DFT results

Cu₂GeS₂Te in Imm2, no. 44, +2% [010] uniaxial strain | r²SCAN | energy relative to the unstrained cell: 2.598 meV/atom | uniaxial stress, positive in tension: 1.989 GPa
ZrCoZn in Cmcm, no. 63, uniaxial [001] strain of +1.6%, laterally clamped | r²SCAN | density of states within about 0.2 eV of the Fermi level: 0.549 states/eV per atom | energy relative to the unstrained cell: 2.751 meV/atom | uniaxial stress, positive in tension: 3.515 GPa
TlInCd₂F₄Cl₂ in I4mm, no. 107, pressurized to 1 GPa | HSE06 | computed band gap: 2.46 eV
InGa₅AlP₇ in R3m, no. 160 | rev-vdW-DF2 (remark: doubtful: it includes the strain energy of another functional's geometry) | formation energy: -0.40 eV per atom
CuAg in Pmmn, no. 59 | r2SCAN+SOC | lowest optical phonon at the zone centre (negative if imaginary): 70.48 cm⁻¹
orthorhombic perovskite BiInO₃ in Pna2₁, no. 33, (001)-plane biaxial strain: +1.2% | r²SCAN | energy relative to the unstrained cell: 2.342 meV/atom | mean in-plane stress, positive in tension: 2.218 GPa
IO2F in Cc, +3% biaxial strain in the (010) plane, other dimensions held | PBEsol+D3(BJ) (remark: doubtful: this method may have relaxed the cell to another structure than the given one; without LO-TO splitting) | highest zone-center phonon frequency: 779 cm⁻¹
SrPb₃S₄ in Cmmm, no. 65 | optB88-vdW | computed smallest direct gap: 0.856 eV
AgH₄MoNSe₄ in I4̄, no. 82 | r2SCAN+D3(BJ) | lowest optical phonon at the zone centre (negative if imaginary): -168.8 cm⁻¹
RuRhZnSn in F4̄3m, no. 216 | MACE-MPA-0 (machine-learned potential) | longitudinal speed of sound in a polycrystal: 5.088 km/s | transverse speed of sound in a polycrystal: 2.665 km/s | elastic Debye temperature: 357.5 K
Fe₂CoGe in P4/mmm, no. 123, (100)-plane biaxial strain: -1% | BEEF-vdW | density of states within about 0.2 eV of the Fermi level: 0.886 states/eV per atom | mean Fermi velocity: 2.038 10⁵ m/s | spin polarisation near the Fermi level: -66.41 % | largest spin moment on one atom: 2.391 μB | energy relative to the unstrained cell: 0.856 meV/atom | mean in-plane stress, positive in tension: -1.114 GPa
ZrNi₂Sb in P6₃/mmc, no. 194 | r²SCAN | density of states within about 0.2 eV of the Fermi level: 0.713 states/eV per atom
Cu₂ZnGeTeSe₃ in P1, no. 1 | SevenNet-l3i5 (machine-learned potential) | volume: 23.8 Å³ per atom
RbK2LaCl6 in R3, +4.5% uniaxial strain along [0001] | PET-MAD-S 1.6 (machine-learned potential) | volume: 36.6 Å³ per atom
BaSiP₂O₈ in C2/m, no. 12 | BEEF-vdW | hole mass (harmonic mean over directions): 2.125 m_e
Fe3Ni4Ge in P4/mmm, at 8 GPa | PBEsol+SOC | computed band gap: 0.00 eV